| Crystal | Space group | Theory | G-modulus [GPa] | Young's modulus E [GPa] |
|---|---|---|---|---|
| Bi7Pt10O24 | P1 | PBEsol | 46 | 124 |